Calculated properties

Compound  Space group  Method  Theoretical absorption threshold measured from the band-gap energy [eV]  Photon energy hν at the 10 per micron onset of direct absorption [eV]  Linear absorption coefficient (direct transitions, 589 nm) [per μm]  Ideal PCE at 0.5 μm absorber thickness (direct transitions only) [%]
Bi2MgTe4  R-3m  r2SCAN shifted to the HSE06 gap with spin–orbit coupling  0.10  1.14  45  7.5